Compound	System	Theory	Remark	Log10 of the uptake rate on Ru(0001) over that on SiO2 (150 °C)	Log10 of the uptake rate on Ru(0001) over that on SiO2 (250 °C)	Log10 of the uptake rate on Ru(0001) over that on SiO2 (350 °C)
bare ruthenium(0001) versus amorphous SiO2, OH coverage 4.1 nm⁻²	initial uptake of bis(cyclopentadienyl)ruthenium after the inhibitor 3-hexyne (100 Pa; a full layer wherever it stays), gas-phase precursor at a pressure of 10 Pa	transition-state theory on optB88-vdW//r2SCAN+rVV10 (no better than guessing on published processes)	r2SCAN+rVV10 missed its lab check on sticking probabilities; first steps on ideal surfaces, not a film's selectivity; one patch of a glass that a learned potential made; the slab has a lower form; this approach missed its lab check on selectivity; uptake on Ru(0001) is rough	-16.2	-14.0	-12.5